DFT results

Within LDA, wurtzite AlN with Mg on 25% of the cation sites and V on 12.5% of the cation sites (stress-free, one quasi-random Al30Mg12V6N48 cell) (remark: the gap is narrow, which makes responses unsure) is found to have an ε11^S (static, ⊥ c) of 10.65 and a static k value along c at fixed strain of 13.85.
Within PBE0-D3(BJ), the gas-phase reaction BiCl2(SMe) → BiCl2 + SMe is found to have a R(Bi-S_LG) in the reactant, LG = leaving group of 2.480 Å, a total Wiberg-Mayer bond index to the leaving ligand of 1.00, a relaxed force constant of the breaking bond of 175 N/m, a q_Bader(LG), reactant (LG = leaving group) of -0.31 e and a vertical electronic dissociation energy (unrelaxed fragments) of 245 kJ mol⁻¹.
Within r2SCAN, S at the coincidence interface of Cu(111) with N-terminated wurtzite AlN(000-1) (substituting for Cu 1.5 Å from the interface plane, one solute atom per 0.72 nm², matched at 13:9 surface cells, rotated by 13.9°, AlN strained by -2.2% and -2.2%) (remark: not checked against measurements; an idealized interface, with no sites tried inside the AlN) is found to have a solute segregation energy, referenced to a substitutional site in bulk Cu (negative values favour segregation) of -0.89 eV.
gaseous IF5 (name: iodine pentafluoride) was studied in ωB97M-V without VV10//ωB97X-D3(BJ), where its dipole moment equals 2.40 D.
Within r²SCAN+rVV10, wz-ZnO with a cation-site Mg concentration of 50% ((0001) film, equibiaxial strain +1%, one SQS realization, cell contents Zn₂₄Mg₂₄O₄₈) is found to have a cell volume normalized per cation site of 23.61 Å³, a c/a of 1.546, an internal parameter u averaged over the cell of 0.3915 and a mean biaxial stress (tension positive) of 1.9 GPa.
Within rev-vdW-DF2, *CCHCH₂CCCH₂CHC + *O → *CCHCH₂CCCHCHC + *OH on Ir(211) (remark: not checked against measurements) is found to have a ΔE_rxn (species adsorbed separately) of -0.44 eV.
the reaction cyclo[CH2CH2CH2CH2CH2CH2]* → cyclo[CH2CH2CH2CH2CH2CH]* + H* on Si-terminated Mo3Si(110) was studied in rev-vdW-DF2 (remark: not checked against measurements), where its ΔE_rxn (species adsorbed separately) equals 0.21 eV.
Within HSE06, an O vacancy near the interface of amorphous Al2O3 on amorphous InGa3Zn2O8 (3.0 Å into the amorphous Al2O3 from interface 1, at a site bonded to 3 Al) (remark: one site in one model; a metastable level; this method missed its lab check; includes rebonding) is found to have a vertical transition level relative to the a-InGa₃Zn₂O₈ valence band maximum, q = 0 → +1 of 0.87 eV, an energy gained by relaxing the defect in charge state +1 from the geometry of charge state 0 of 1.83 eV and a mass-weighted atomic displacement on charge capture or emission, ΔQ (+1/0) of 5.1 amu^½ Å.
Within HISS + transition-state theory with r²SCAN prefactors, H_i in low-density a-InGaZnO₄ (ρ = 5.24 g/cm³) (168-atom supercell, sample 5) (remark: a learned potential made the glass; the activation energy is too high, to judge by measurements) is found to have a log10 D (cm²/s) at 100 °C, EF at the CBM, with trapping in charge state -1 of -19.0, a log10 D (cm²/s) at 200 °C, EF at the CBM, with trapping in charge state -1 of -15.1, a log10 D (cm²/s) at 300 °C, EF at the CBM, with trapping in charge state -1 of -12.6 and a log10 D (cm²/s) at 400 °C, EF at the CBM, with trapping in charge state -1 of -10.9.
Vacancy-assisted Mo migration in hafnium(III) nitride (space group #225) (substitutional on the Hf site, paired with V_Hf) was studied in RPBE on r²SCAN geometries (remark: not checked against measurements), where its impurity–vacancy binding energy (positive if attractive) equals 0.13 eV.
Gd on C's site in C (space group Fd-3m) (charge -1) was studied in PBEsol (partly with r²SCAN force constants) + T-matrix (remark: not checked against measurements; from a small supercell, whose images affect the defect strongly), where its phonon-scattering resonance frequency f_res equals 3.1 THz.
a neutral Be atom interacting with a neutral Ti atom in vacuum (lowest electronic state found, classical scattering, repulsive part of the potential, Ti projectile on a stationary Be target, lab-frame energy) was studied in scalar-relativistic r²SCAN (remark: not checked against measurements), where its Sn(E = 631 eV) equals 297 eV Å², its Sn(E = 1893 eV) equals 455 eV Å², its Sn(E = 6311 eV) equals 605 eV Å² and its Sn(E = 18934 eV) equals 681 eV Å².
polar orthorhombic (Pca21) ZrO2 with Se on 1.56% of the anion sites (zero external stress, Zr₃₂O₆₃Se periodic cell, one domain, index 1 for the long axis and 3 for the polar axis, pointing along P relative to fluorite) was studied in PBEsol (remark: not checked against measurements), where its piezo coefficient d33 equals -2.7 pm/V, its piezo coefficient d31 equals -2.3 pm/V, its piezo coefficient d32 equals -3.3 pm/V, its piezo coefficient d15 equals -3.3 pm/V, its piezo coefficient d24 equals 10.5 pm/V and its substrate-clamped piezoelectric response d33,f along c equals -4.53 pm/V.
Within ωB97M-V//ωB97X-D3(BJ), gaseous PGMEA (name: 1-methoxy-2-propyl acetate) is found to have a vertical IP of 9.91 eV.
Within r²SCAN + Boltzmann transport with a constant mean free path, CrB-type yttrium monosilicide (geometry optimized at the r²SCAN level, axis convention c < a < b) (remark: not checked against measurements) is found to have a [ρ(B) − ρ(0)]/ρ(0) (orbital, B ⊥ J, mean of three axes, Bλ = 100 T nm) of 0.64 %, a [ρ(B) − ρ(0)]/ρ(0) (orbital, B ⊥ J, mean of three axes, Bλ = 1000 T nm) of 29 %, an orbital LMR at B × MFP = 100 T nm (mean of three axes) of 0.36 % and an orbital LMR at B × MFP = 1000 T nm (mean of three axes) of 18 %.
An O atom (bonded to 2 In and 1 Ga; 3.00 Å from the defect) at interstitial H (charge -1; as H on metal; nearest metals In at 1.9 Å, In at 2.3 Å, In at 2.9 Å, Ga at 3.1 Å and Ga at 3.4 Å) in amorphous In-Ga-Zn-O (In:Ga:Zn = 10:1:1) was studied in r2SCAN (remark: not checked against measurements; a learned potential made the glass; usually not the lowest form at this charge; without the cell's charged background, about 0.2 eV higher per unit of positive charge; with the core hole its sign may differ), where its O 1s binding energy shift without final-state effects, relative to the O average in the defect-free film equals 0.14 eV and its initial-state O 1s core-level binding energy shift relative to the same atom in the defect-free structure equals 0.11 eV.